Computed values

compound  space group  case  method  remark  result
the aqueous cleavage of the Sn-O bond of Sn(OH)3-OSn(OH)3 (a cluster model of SnO2) by oxalic acid  -  3 further explicit waters, etchant at 1 mol/L, a path on which the metal first binds the new group  PBE0-D3(BJ)/SMD//B3LYP-D4  this method missed its lab check; includes the metal's uptake of water; the metal may hold too few waters; forms with a further bridge, which can be much lower, were left out  free energy of the pre-reaction complex with respect to the isolated reactants at 25 °C -38.9 kJ mol⁻¹; free energy of TS1 (Sn–O formation with H transfer) relative to the isolated reactants at 25 °C -15.6 kJ mol⁻¹; G(first intermediate) − G(separated reactants) at 25 °C (intermediate with the bond intact and a new non-water group on the metal) -67.0 kJ mol⁻¹; Gibbs free energy of the second transition state (H transfer) relative to the separated reactants at 25 °C -59.7 kJ mol⁻¹; Gibbs free energy of the second intermediate (bond intact, new non-water ligand on the metal) relative to the separated reactants at 25 °C -58.9 kJ mol⁻¹; ΔG(isolated reactants → TS3) at 25 °C with the Sn-O bond forming in TS3 -54.1 kJ mol⁻¹
hafnon (HfSiO4)  -  nitrogen substitutional on oxygen, charge 0, spin 1/2, about Cs symmetry, nucleus: N with 1 Si at 1.71 Å and 2 Hf at 2.16 to 2.27 Å, part of the defect and with the most spin  HSE06  -  p-orbital spin population in the atom's PAW sphere 0.535 electrons
gaseous SiF2ClI  -  name: chlorodifluoroiodosilane  binary-encounter-Bethe (BEB) theory on Hartree-Fock orbitals with an ωB97M-V threshold  not checked against measurements  σ_max (total electron-impact ionization) 11.4 Å²; peak position of the electron-impact ionization cross section 74 eV
InGaZnO4 (amorphous)  -  O atom (neighbours Ga at 1.80 Å (which has 4 O), Ga at 1.98 Å (5 O), In at 2.15 Å (6 O)), defect-free, quenched sample 6, 1 eV broadening, energy scale calibrated to ZnO's measured peak  r2SCAN with a full core hole  such values missed their lab check; a learned potential made the glass  onset energy of the oxygen K-edge NEXAFS spectrum at the 0.25 Mb level 532.17 eV; absorption-weighted mean photon energy ⟨E⟩ at the O K edge from 528 to 548 eV 538.66 eV; position of the 1st of 4 absorption peaks at the O K edge 534.1 eV; O K-edge NEXAFS peak energy (2nd peak out of 4) 537.5 eV; energy position of peak 3 of 4 in the O K-edge absorption spectrum 540.6 eV; energy position of peak 4 of 4 in the O K-edge X-ray absorption near-edge structure 543.9 eV
the reaction cyclo[C(C(CH2)(CH3))CHCHC(CH3)(O)CHCH]* + O* → cyclo[C(C(CH)(CH3))CHCHC(CH3)(O)CHCH]* + OH* on Ru(10-11)  -  -  harmonic transition-state theory on r2SCAN+rVV10//rev-vdW-DF2  the same calculation in rev-vdW-DF2 missed its lab check on barriers  common logarithm of the rate constant of the forward reaction in s⁻¹ per site, at 200 °C and unit coverages -2.7; common logarithm of the rate constant of the forward reaction in s⁻¹ per site, at 300 °C and unit coverages 0.2; common logarithm of the rate constant of the forward reaction in s⁻¹ per site, at 400 °C and unit coverages 2.2; log₁₀(k_−1/s⁻¹), reverse step, per site with θ = 1 for each reacting adsorbate, T = 300 °C 2.3
gas-phase dissociative ionization e⁻ + CuCp(PF3) → CuCp⁺ + PF3 + 2 e⁻  -  -  ωB97M-V//ωB97X-D3(BJ)  not checked against measurements  thermochemical threshold E_th(0 K) 9.24 eV
rock salt TiC  -  scandium substitutional on titanium  r2SCAN  not checked against measurements  relaxation volume 4.3 Å^3; dE_f/dε for biaxial strain in the (001) plane, tension positive -106 meV/%; strain coefficient of the formation energy for uniaxial stress along [100], tension positive -42 meV/%
alpha-quartz SiO2  P3221, #154  fluorine–vacancy complex (F(O)–V(Si)), charge 0, spin 1/2, about C1 symmetry, nucleus: F with 1 Si at 1.58 Å, part of the defect, 3.15 Å from the atom with the most spin  r2SCAN on HSE06 geometries  in a test radical the isotropic part was over 25% off the all-electron value  isotropic ¹⁹F hyperfine coupling constant -2.39 MHz; anisotropic ¹⁹F hyperfine constant b (A∥ = a + 2b) 1.60 MHz
gas-phase reaction AlH2(NCO) → AlH2 + NCO  -  -  a collision-limit estimate on r2SCAN-D4//PBE0-D3(BJ)  not checked against measurements  log10 of an upper bound on the high-pressure rate constant in s⁻¹ at 200 °C -37.4; log10 of an upper bound on the high-pressure rate constant in s⁻¹ at 300 °C -27.7; log10 of an upper bound on the high-pressure rate constant in s⁻¹ at 400 °C -20.9
bulk ZnO (P63mc) in which lanthanum occupies 2.78% of the zinc positions (impurity density 1.2×10²¹ cm⁻³)  -  periodic array of neutral dopants, at the undoped r2SCAN lattice, no spin-orbit coupling  TASK on r2SCAN geometries  not checked against measurements  number of conduction-band electrons per donor 1
bare (-111)-oriented monoclinic HfO2 surface  -  one impact of a neutral 50 eV Ne atom, incident along the normal, aimed at a point 0.1 Å from the highest Hf atom, on a line that passes 1.69 Å from O at the top and 0.10 Å from Hf 0.9 Å below the top, slab at 0 K, at the moment of the greatest force on the projectile  RPBE on r2SCAN geometries  not checked against measurements; the pseudopotentials make the closest collision's repulsion too high; one trajectory, not a mean  potential energy referenced to the undisturbed surface and a distant projectile 45.98 eV
a free-standing (111) film of 3 cation layers cut from polar orthorhombic (Pca21) Hf0.5Zr0.5O2  -  polar axis c, Hf and Zr in alternate planes, bare  HSE06 on r2SCAN+rVV10 geometries  not checked against measurements  parent-crystal ΔE vs. bulk monoclinic (P21/c) 66.5 meV per cation; ΔE_vac (P+ surface minus P− surface) -0.94 eV
bixbyite In2O3  -  calcium substitutional on indium, C2-symmetric In site, charge -1, no free-carrier scattering, 1e20 defects/cm³  HSE06 (partly with r2SCAN force constants) + T-matrix and Boltzmann transport  the same calculation in r2SCAN missed its lab check on dopants that give free carriers; the defect's scattering is probably a little low  κ_ph at room temperature for a 20 nm phonon-boundary scattering length 3.66 W m⁻¹ K⁻¹; κ_ph at room temperature for a 100 nm phonon-boundary scattering length 6.01 W m⁻¹ K⁻¹; κ_ph at room temperature for a 1000 nm phonon-boundary scattering length 9.93 W m⁻¹ K⁻¹
amorphous InZnO_x (In/Zn = 5/1)  -  Zn atom (bonded to 4 O at 1.93 to 2.04 Å), defect-free, quenched sample 1  r2SCAN  such values missed their lab check; a learned potential made the glass; the sign means little, as η is near 1  ⁶⁷Zn C_Q 23.4 MHz; quadrupole asymmetry parameter η 0.94
hydroxylated rutile SnO2(110), with 4.7 terminal OH and 4.7 bridging OH per nm²  -  surface O atom (bonded to 3 Sn; 1.8 Å below the surface's top heavy atom; one of 6 alike)  PBEsol ΔSCF on r2SCAN+rVV10 geometries  its lab check passed, but had no case like this  O 1s CEBE (vs. vacuum, calibrated to one measured line) 536.26 eV; O 1s BE shift from the substrate signal 0.32 eV
Si4O5N2 layer on Si(001)  -  Si dangling bond (backed by three Si, a centre of the Pb family) near the interface, 0.9 Å into the Si from interface 1, total charge 0, reaction: Si-H + H′2 → Si-H′ + HH′  HSE06  one path at one site in one model; this method missed its lab check  forward barrier height 2.02 eV; backward barrier 1.93 eV; reaction energy, ΔE 0.09 eV